Crystal & Space group & Case & Functional & Remark & Result \\
\hline
Sc$_9$ZrAl$_2$ & P4/mmm & neutral $\mathrm{Al_{Sc}}$ center (site 3 of 4), 24-atom supercell & r2SCAN & - & mean outward shift of the defect site's first shell of neighbours -0.066 Å; largest shift of a host atom 0.130 Å \\
RhAl$_3$(0001) slab & P6$_3$/mmc & film thickness 11.6 Å & HSE06 & doubtful: it includes the strain energy of another functional's geometry & surface energy 1.62 J/m² \\
K$_2$IClF$_2$ & I4mm & - & PBEsol & - & volume 24.7 Å³ per atom \\
AgGaSTe(010) slab & Cc & film thickness 8.4 Å & r2SCAN & - & surface energy 0.33 J/m² \\
Al4P2AsSb & I-4 & neutral As-on-Sb antisite, 40-atom cell, from the pure elements & r2SCAN & - & defect formation energy -0.92 eV \\
ScCu$_2$O$_4$ & I4$_1$/a & neutral $\mathrm{V_{O}}$ center, 28-atom supercell & r2SCAN & - & largest shift of a host atom 0.260 Å \\
SnGe$_5$ & Pmm2 & neutral $\mathrm{V_{Sn}}$ center, 24-atom supercell & LDA & - & density of states within about 0.4 eV of the Fermi level 0.234 states/eV per atom \\
Cs2AsBr5 & I4mm & K substituting for Cs, 1 in 8 & r2SCAN & - & substitution energy 0.39 eV \\
β-ZrSi(100) slab & Cmcm & film thickness 7.5 Å & PBEsol & - & work function 4.04 eV \\
NaLiZnO2 & C2/m & (100) surface, 21.1 Å film & HISS & - & electron affinity 1.39 eV \\
Al$_3$GaInP$_5$ & P1, No. 1 & neutral missing aluminum atom (site 2 of 3), 40-atom host supercell & HISS & - & theoretical widest gap near the Fermi level 1.035 eV; net spin moment of the cell 3 μB; largest spin moment on one atom 0.428 μB \\
Hf$_3$SnN$_2$ & P6$_3$/mmc & neutral $\mathrm{V_{N}}$ center, 36-atom supercell & r2SCAN & - & mean outward shift of the defect site's first shell of neighbours 0.025 Å; largest shift of a host atom 0.046 Å \\
CdRb$_{3}$KP$_{2}$ & R3m, rhombohedral & - & SCAN+rVV10 & - & volume 38.5 Å³ per atom \\
Nb$_2$V$_2$C$_3$ & R3m & - & optB88-vdW & - & density of states within about 0.4 eV of the Fermi level 0.605 states/eV per atom \\
YbB$_6$ & Pm$\bar{3}$m & - & PBEsol & - & energy of formation -0.46 eV per atom \\
La3As2S & P-3m1 & - & PET-MAD-S 1.6 (machine-learned potential) & - & elastic constant C44 56.56 GPa; Poisson's ratio (Hill average) 0.233; longitudinal speed of sound in a polycrystal 4.489 km/s; transverse speed of sound in a polycrystal 2.649 km/s; elastic Debye temperature 287.7 K \\
BaInTeO6 & P312 & - & LDA & - & density of states within about 0.4 eV of the Fermi level 0.736 states/eV per atom \\
RaAg2SnSe4 & I222 & - & HSE06 & - & volume 30.0 Å³ per atom \\
TiIr2Ga & I4/mmm & - & PBEsol & - & elastic constant C13 194.8 GPa; elastic constant C33 372.7 GPa; elastic constant C44 119.1 GPa; Poisson's ratio (Hill average) 0.307; longitudinal speed of sound in a polycrystal 5.246 km/s; transverse speed of sound in a polycrystal 2.770 km/s \\
TiMo3Te8 & P-6m2 & neutral Mo vacancy (site 2 of 2), 36-atom cell, from the pure elements & LDA & doubtful: it includes the strain energy of another functional's geometry & defect formation energy 3.56 eV \\
ordered Ta$_{0.25}$Nb$_{0.75}$Co$_2$ & P3m1 & neutral $\mathrm{Co_{Nb}}$ center (next to 12 Co and 4 Nb), 36-atom supercell & r2SCAN & - & mean outward shift of the defect site's first shell of neighbours -0.044 Å; largest shift of a host atom 0.147 Å \\
Mg3La3PdIn2 & P-62m & (10-10) surface, 19.8 Å film & HSE06 & - & work function 2.97 eV \\
Ag$_4$CuIn & P3m1 & neutral $\mathrm{V_{In}}$ center, 24-atom cell, chemical potentials of the pure elements & HSE06 & doubtful: it includes the strain energy of another functional's geometry & defect formation energy -0.40 eV \\
La$_6$AgGa & C2/m & $\mathrm{Zn_{Ag}}$ center, sublattice concentration 1/4 & PBEsol & - & density of states within about 0.4 eV of the Fermi level 1.219 states/eV per atom \\
NbK$_{2}$RbO$_{4}$ & I$\bar{4}$2m, tetragonal & - & PBEsol & - & energy of formation -2.20 eV per atom \\
Ra$_2$Sn & Fm$\bar{3}$m & - & PBEsol & - & volume 50.8 Å³ per atom \\
hexagonal perovskite RbCoCl$_3$(11$\bar{2}$0) slab & P6$_3$/mmc & film thickness 10.4 Å & r2SCAN & - & largest spin moment on one atom 2.628 μB \\
Ta$_2$VFe$_3$ & R$\bar{3}$m & $\mathrm{Zr_{V}}$ center, sublattice concentration 1/4 & r2SCAN & doubtful & lattice constant a 4.944 Å; lattice constant c 12.03 Å; mean distance from the doped site to its 6 nearest neighbours 2.533 Å; change in volume per atom 2.754 % \\
Ca$_4$YIn$_5$(110) slab & P4/mmm & film thickness 10.7 Å & r2SCAN & - & theoretical band gap 0.00 eV \\
HfVBr6 & P-31m & Se substituting for Br, 1 in 18 & r²SCAN+D3(BJ) & - & lattice constant a 6.605 Å; lattice constant c 6.337 Å; mean distance from the doped site to its 2 nearest neighbours 2.471 Å; change in volume per atom -0.774 % \\
NbS$_2$ & - & vanadium-for-Nb substitution in a sheet, sublattice concentration 1/12 & LDA & doubtful & work function 5.52 eV \\
ordered Zr$_{2.5}$Ti$_{0.5}$Zn$_2$(110) slab & P4/mmm & film thickness 6.9 Å & r2SCAN & - & density of states within about 0.2 eV of the Fermi level 1.056 states/eV per atom \\